Computed values

According to DFT-r2SCAN, a (100) slab of magnesium mercury telluride (MgHg<sub>2</sub>Te<sub>3</sub>) (space group I-4m2, No. 119) (9.2-Å-thick slab) has an ionization potential of 5.42 eV.
According to DFT-PBE, a (100) slab of titanium silicide (TiSi) (space group Cmmm, No. 65) (5.4-Å-thick slab) has a D(E) averaged from about 0.2 eV below to about 0.2 eV above E<sub>F</sub> of 0.962 states/eV per atom.
At the HSEsol level, a (0001)-oriented film of magnesium tin oxide (MgSnO<sub>3</sub>) (about 10 Å thick, with cadmium in place of the outermost magnesium) shows an ionization potential of 6.89 eV.
At the MS2 level, a (10-10) slab of hafnium nitride (HfN) (space group P6<sub>3</sub>/mmc, No. 194) (10.9-Å-thick slab) shows a calculated bandgap of 0.00 eV. As measured, bulk HfN (Fm-3m) has a band gap of 0 eV (a metal, no gap).
According to DFT-PBEsol, Al<sub>2</sub>NP (space group P3m1, No. 156) has a calculated energy gap between occupied and unoccupied states of 0.000 eV.
According to DFT-PBEsol, a (11-20) slab of Mn-Fe-Co compound MnFe<sub>2</sub>Co (space group P3m1, No. 156) (7.3-Å-thick slab) (remark: doubtful) has a D(E) averaged from about 0.2 eV below to about 0.2 eV above E<sub>F</sub> of 2.116 states/eV per atom.
According to DFT-r2SCAN, an ultrathin sheet of ordered Sb<sub>2</sub>Te<sub>1.5</sub>S<sub>1.5</sub> has an ionization potential of 5.08 eV.
According to DFT-PBE, neutral Br<sub>Cl</sub> in Sr<sub>2</sub>H<sub>2</sub>ClBr (space group P4mm, No. 99) (pure-element reservoirs, 24-atom supercell) (remark: doubtful: it includes the strain energy of another functional's geometry) has a defect formation energy of 0.53 eV.
According to r2SCAN+D3(BJ)-ATM, a sheet of delta-GaSe (space group P63mc) (3 layers) has an EA of 3.72 eV. In experiments on GaSe (phase not stated), the electron affinity is 3.35 eV.
According to DFT-r2SCAN, alpha-quartz-type BeF<sub>2</sub> has an enthalpy of formation of -3.51 eV atom⁻¹. As measured, it has a formation enthalpy of -1026.8 kJ/mol, or -3.5474 eV/atom (quartz type, 298 K).
At the DFT-PBEsol level, the (11-20) ordered Ga<sub>0.75</sub>Al<sub>0.25</sub>N surface (space group P3m1, No. 156) (8.0-Å-thick slab) (remark: doubtful: it includes the strain energy of another functional's geometry) shows an E<sub>surf</sub> of 1.96 J m-2.
At the DFT-HSE06 level, the (0001) β-Si<sub>3</sub>N<sub>4</sub> surface (7.3-Å-thick slab) shows a calculated bandgap of 3.21 eV. When bulk Si3N4 (amorphous) is measured, the band gap is 5.0 eV (stoichiometric).
According to PBEsol+D3(BJ), Si<sub>P</sub> in zinc tin phosphide (ZnSnP<sub>2</sub>) (space group P-4m2, No. 115) (substitution level 1/16) (remark: doubtful: it includes the strain energy of another functional's geometry) has an energy of substitution of 1.35 eV.
At the PW91 level, Mg<sub>2</sub>Cd<sub>2</sub>S<sub>2</sub>TeSe (space group Pm, No. 6) shows an electron effective mass of 0.17 m_0.
According to DFT-PBEsol, Cd<sub>Ga</sub> in yttrium scandium gallium nitride (Y<sub>2</sub>ScGaN<sub>4</sub>) (space group R3m, No. 160) (substitution level 1/4) has an energy of substitution of 2.15 eV.
At the PET-OMat-S (machine-learned potential) level, neutral As<sub>Al</sub> (site 2 of 2) in GaAl<sub>3</sub>Sb<sub>2</sub>As<sub>2</sub> (space group Amm2, No. 38) (pure-element reservoirs, 32-atom supercell) shows a defect formation energy of 1.49 eV.